an isolated pair of neutral Be and Ta atoms (lowest electronic state found) was studied in scalar-relativistic r²SCAN, where its E_HOMO at R = 0.45 Å equals -5.03 eV, its E_HOMO at R = 0.5 Å equals -4.53 eV, its E_HOMO at R = 0.6 Å equals -3.84 eV, its E_HOMO at R = 0.7 Å equals -3.51 eV, its E_HOMO at R = 0.8 Å equals -3.40 eV and its E_HOMO at R = 0.9 Å equals -3.43 eV. a two-atom system of uncharged Ni and Zr in free space (lowest electronic state found) was studied in scalar-relativistic r²SCAN, where its E_HOMO at R = 0.6 Å equals -3.18 eV, its E_HOMO at R = 0.7 Å equals -3.76 eV, its E_HOMO at R = 0.8 Å equals -3.75 eV, its E_HOMO at R = 0.9 Å equals -3.87 eV, its E_HOMO at R = 1 Å equals -3.98 eV and its E_HOMO at R = 1.1 Å equals -4.02 eV. a two-atom system of uncharged Cl and Mn in free space (lowest electronic state found) was studied in scalar-relativistic r²SCAN, where its E_HOMO at R = 0.5 Å equals -5.35 eV, its E_HOMO at R = 0.6 Å equals -6.01 eV, its E_HOMO at R = 0.7 Å equals -4.97 eV, its E_HOMO at R = 0.8 Å equals -5.43 eV, its E_HOMO at R = 0.9 Å equals -4.89 eV and its E_HOMO at R = 1 Å equals -4.76 eV. a two-atom system of uncharged H and Pb in free space (lowest electronic state found) was studied in scalar-relativistic r²SCAN, where its E_HOMO at R = 1.3 Å equals -4.20 eV, its E_HOMO at R = 1.4 Å equals -4.16 eV and its E_HOMO at R = 1.5 Å equals -4.14 eV. an isolated pair of neutral Cr and Lu atoms (lowest electronic state found) was studied in scalar-relativistic r²SCAN, where its E_HOMO at R = 1.3 Å equals -3.09 eV, its E_HOMO at R = 1.4 Å equals -2.68 eV, its E_HOMO at R = 1.5 Å equals -3.18 eV, its E_HOMO at R = 1.6 Å equals -3.42 eV, its E_HOMO at R = 1.8 Å equals -3.47 eV and its E_HOMO at R = 2 Å equals -3.01 eV. Within scalar-relativistic r²SCAN, a two-atom system of uncharged Al and S in free space (lowest electronic state found) is found to have an E_HOMO at R = 0.125 Å of -4.28 eV, an E_HOMO at R = 0.15 Å of -4.73 eV, an E_HOMO at R = 0.2 Å of -5.49 eV, an E_HOMO at R = 0.25 Å of -6.09 eV, an E_HOMO at R = 0.3 Å of -5.06 eV and an E_HOMO at R = 0.35 Å of -6.13 eV. a two-atom system of uncharged Br and Xe in free space (lowest electronic state found) was studied in scalar-relativistic r²SCAN, where its E_HOMO at R = 2.2 Å equals -4.34 eV, its E_HOMO at R = 2.4 Å equals -5.41 eV, its E_HOMO at R = 2.6 Å equals -6.30 eV, its E_HOMO at R = 2.8 Å equals -7.02 eV and its E_HOMO at R = 3 Å equals -7.16 eV. a two-atom system of uncharged Ta and Pt in free space (lowest electronic state found) was studied in scalar-relativistic r²SCAN, where its E_HOMO at R = 1.6 Å equals -3.87 eV, its E_HOMO at R = 1.8 Å equals -4.06 eV and its E_HOMO at R = 2 Å equals -4.27 eV. Within scalar-relativistic r²SCAN, a two-atom system of uncharged Mg and Cu in free space (lowest electronic state found) is found to have an E_HOMO at R = 0.15 Å of -2.88 eV, an E_HOMO at R = 0.2 Å of -3.15 eV, an E_HOMO at R = 0.25 Å of -2.69 eV, an E_HOMO at R = 0.3 Å of -2.22 eV, an E_HOMO at R = 0.35 Å of -2.23 eV and an E_HOMO at R = 0.4 Å of -2.58 eV. a two-atom system of uncharged Rh and Ta in free space (lowest electronic state found) was studied in scalar-relativistic r²SCAN, where its E_HOMO at R = 0.8 Å equals -4.54 eV, its E_HOMO at R = 0.9 Å equals -4.53 eV, its E_HOMO at R = 1 Å equals -4.40 eV, its E_HOMO at R = 1.1 Å equals -4.27 eV, its E_HOMO at R = 1.2 Å equals -3.87 eV and its E_HOMO at R = 1.3 Å equals -3.63 eV. Within scalar-relativistic r²SCAN, a two-atom system of uncharged Co and Zn in free space (lowest electronic state found) is found to have an E_HOMO at R = 0.25 Å of -5.74 eV, an E_HOMO at R = 0.3 Å of -4.24 eV, an E_HOMO at R = 0.35 Å of -4.92 eV, an E_HOMO at R = 0.4 Å of -5.98 eV, an E_HOMO at R = 0.45 Å of -6.26 eV and an E_HOMO at R = 0.5 Å of -6.37 eV. a two-atom system of uncharged Ca and Zn in free space (lowest electronic state found) was studied in scalar-relativistic r²SCAN, where its E_HOMO at R = 1.1 Å equals -3.45 eV, its E_HOMO at R = 1.2 Å equals -3.37 eV, its E_HOMO at R = 1.3 Å equals -3.28 eV, its E_HOMO at R = 1.4 Å equals -3.17 eV, its E_HOMO at R = 1.5 Å equals -3.04 eV and its E_HOMO at R = 1.6 Å equals -2.91 eV. Within scalar-relativistic r²SCAN, a two-atom system of uncharged Sr and Pt in free space (lowest electronic state found) is found to have an E_HOMO at R = 0.8 Å of -2.77 eV, an E_HOMO at R = 0.9 Å of -3.12 eV, an E_HOMO at R = 1 Å of -3.24 eV, an E_HOMO at R = 1.1 Å of -3.24 eV, an E_HOMO at R = 1.2 Å of -3.21 eV and an E_HOMO at R = 1.3 Å of -3.18 eV. Within scalar-relativistic r²SCAN, an isolated pair of neutral F and Sc atoms (lowest electronic state found) is found to have an E_HOMO at R = 0.9 Å of -2.29 eV, an E_HOMO at R = 1 Å of -1.93 eV, an E_HOMO at R = 1.1 Å of -3.55 eV, an E_HOMO at R = 1.2 Å of -3.66 eV, an E_HOMO at R = 1.3 Å of -3.80 eV and an E_HOMO at R = 1.4 Å of -3.93 eV. the Bi–Bi pair (neutral atoms, isolated) (lowest electronic state found) was studied in scalar-relativistic r²SCAN, where its E_HOMO at R = 0.45 Å equals -2.99 eV, its E_HOMO at R = 0.5 Å equals -3.70 eV, its E_HOMO at R = 0.6 Å equals -3.97 eV, its E_HOMO at R = 0.7 Å equals -1.63 eV, its E_HOMO at R = 0.8 Å equals -1.23 eV and its E_HOMO at R = 0.9 Å equals -3.31 eV. Within scalar-relativistic r²SCAN, an isolated pair of neutral Sc and Xe atoms (lowest electronic state found) is found to have an E_HOMO at R = 1.2 Å of -3.63 eV, an E_HOMO at R = 1.3 Å of -3.40 eV, an E_HOMO at R = 1.4 Å of -2.80 eV, an E_HOMO at R = 1.5 Å of -2.83 eV, an E_HOMO at R = 1.6 Å of -2.57 eV and an E_HOMO at R = 1.8 Å of -2.48 eV. Within scalar-relativistic r²SCAN, an isolated pair of neutral Si and Pt atoms (lowest electronic state found) is found to have an E_HOMO at R = 2 Å of -5.53 eV. Within scalar-relativistic r²SCAN, an isolated pair of neutral He and Br atoms (lowest electronic state found) is found to have an E_HOMO at R = 0.07 Å of -2.40 eV, an E_HOMO at R = 0.1 Å of -2.39 eV, an E_HOMO at R = 0.125 Å of -2.38 eV, an E_HOMO at R = 0.15 Å of -2.38 eV, an E_HOMO at R = 0.2 Å of -2.37 eV and an E_HOMO at R = 0.25 Å of -2.38 eV. Within scalar-relativistic r²SCAN, a two-atom system of uncharged He and Na in free space (lowest electronic state found) is found to have an E_HOMO at R = 0.6 Å of -3.07 eV, an E_HOMO at R = 0.7 Å of -2.91 eV, an E_HOMO at R = 0.8 Å of -2.82 eV, an E_HOMO at R = 0.9 Å of -2.76 eV, an E_HOMO at R = 1 Å of -2.73 eV and an E_HOMO at R = 1.1 Å of -2.70 eV. Within scalar-relativistic r²SCAN, a two-atom system of uncharged Cr and Hf in free space (lowest electronic state found) is found to have an E_HOMO at R = 1.3 Å of -2.87 eV, an E_HOMO at R = 1.4 Å of -2.49 eV, an E_HOMO at R = 1.5 Å of -3.55 eV, an E_HOMO at R = 1.6 Å of -3.24 eV, an E_HOMO at R = 1.8 Å of -3.40 eV and an E_HOMO at R = 2 Å of -3.64 eV. Within scalar-relativistic r²SCAN, a two-atom system of uncharged Kr and Tl in free space (lowest electronic state found) is found to have an E_HOMO at R = 0.8 Å of -2.62 eV, an E_HOMO at R = 0.9 Å of -2.48 eV, an E_HOMO at R = 1 Å of -2.48 eV, an E_HOMO at R = 1.1 Å of -2.54 eV, an E_HOMO at R = 1.2 Å of -2.61 eV and an E_HOMO at R = 1.3 Å of -2.64 eV. Within scalar-relativistic r²SCAN, a two-atom system of uncharged Ne and Ni in free space (lowest electronic state found) is found to have an E_HOMO at R = 1.6 Å of -4.45 eV, an E_HOMO at R = 1.8 Å of -4.62 eV, an E_HOMO at R = 2 Å of -4.59 eV, an E_HOMO at R = 2.2 Å of -4.64 eV, an E_HOMO at R = 2.4 Å of -4.72 eV and an E_HOMO at R = 2.6 Å of -4.80 eV. Within scalar-relativistic r²SCAN, a two-atom system of uncharged Pd and Pb in free space (lowest electronic state found) is found to have an E_HOMO at R = 0.4 Å of -5.48 eV, an E_HOMO at R = 0.45 Å of -5.67 eV, an E_HOMO at R = 0.5 Å of -5.69 eV, an E_HOMO at R = 0.6 Å of -2.65 eV, an E_HOMO at R = 0.7 Å of -3.29 eV and an E_HOMO at R = 0.8 Å of -4.36 eV. Within scalar-relativistic r²SCAN, an isolated pair of neutral Rb and Sr atoms (lowest electronic state found) is found to have an E_HOMO at R = 0.3 Å of -3.96 eV, an E_HOMO at R = 0.35 Å of -5.03 eV, an E_HOMO at R = 0.4 Å of -4.56 eV, an E_HOMO at R = 0.45 Å of -4.16 eV, an E_HOMO at R = 0.5 Å of -2.97 eV and an E_HOMO at R = 0.6 Å of -2.90 eV. an isolated pair of neutral B and Hf atoms (lowest electronic state found) was studied in scalar-relativistic r²SCAN, where its E_HOMO at R = 1 Å equals -3.62 eV, its E_HOMO at R = 1.1 Å equals -3.69 eV, its E_HOMO at R = 1.2 Å equals -3.57 eV, its E_HOMO at R = 1.3 Å equals -3.69 eV, its E_HOMO at R = 1.4 Å equals -3.70 eV and its E_HOMO at R = 1.5 Å equals -4.07 eV. Within scalar-relativistic r²SCAN, an isolated pair of neutral Na and Y atoms (lowest electronic state found) is found to have an E_HOMO at R = 3 Å of -2.83 eV. Within scalar-relativistic r²SCAN, a two-atom system of uncharged O and I in free space (lowest electronic state found) is found to have an E_HOMO at R = 0.5 Å of -3.51 eV, an E_HOMO at R = 0.6 Å of -3.18 eV, an E_HOMO at R = 0.7 Å of -2.87 eV, an E_HOMO at R = 0.8 Å of -4.51 eV, an E_HOMO at R = 0.9 Å of -4.79 eV and an E_HOMO at R = 1 Å of -4.50 eV. a two-atom system of uncharged Rb and Tc in free space (lowest electronic state found) was studied in scalar-relativistic r²SCAN (remark: the basis may hold a barely bound electron too tightly), where its E_HOMO at R = 0.35 Å equals -0.48 eV. Within scalar-relativistic r²SCAN, a two-atom system of uncharged Be and Lu in free space (lowest electronic state found) is found to have an E_HOMO at R = 0.15 Å of -4.50 eV, an E_HOMO at R = 0.2 Å of -4.09 eV, an E_HOMO at R = 0.25 Å of -3.80 eV, an E_HOMO at R = 0.3 Å of -3.52 eV, an E_HOMO at R = 0.35 Å of -4.77 eV and an E_HOMO at R = 0.4 Å of -4.81 eV. Within scalar-relativistic r²SCAN, a two-atom system of uncharged Ge and Os in free space (lowest electronic state found) is found to have an E_HOMO at R = 0.8 Å of -4.90 eV, an E_HOMO at R = 0.9 Å of -4.90 eV, an E_HOMO at R = 1 Å of -4.90 eV, an E_HOMO at R = 1.1 Å of -4.86 eV, an E_HOMO at R = 1.2 Å of -4.71 eV and an E_HOMO at R = 1.3 Å of -4.58 eV. a two-atom system of uncharged Ge and Rh in free space (lowest electronic state found) was studied in scalar-relativistic r²SCAN, where its E_HOMO at R = 0.3 Å equals -1.03 eV, its E_HOMO at R = 0.35 Å equals -5.54 eV, its E_HOMO at R = 0.4 Å equals -6.21 eV, its E_HOMO at R = 0.45 Å equals -5.21 eV, its E_HOMO at R = 0.5 Å equals -4.90 eV and its E_HOMO at R = 0.6 Å equals -3.61 eV. Within scalar-relativistic r²SCAN, the Au–Au pair (neutral atoms, isolated) (lowest electronic state found) is found to have an E_HOMO at R = 1 Å of -6.56 eV, an E_HOMO at R = 1.1 Å of -5.38 eV, an E_HOMO at R = 1.2 Å of -5.92 eV, an E_HOMO at R = 1.3 Å of -4.58 eV, an E_HOMO at R = 1.4 Å of -4.67 eV and an E_HOMO at R = 1.5 Å of -4.94 eV.